First-principles data

Q: What does r2SCAN+rVV10 give for Ge2O7S [#31]?
A: The m_e* is 0.55 m₀.

Task: estimate the r2SCAN+U+rVV10 result for TiRbCs2Br6 [#59].
Answer: m_e* 4.10 m₀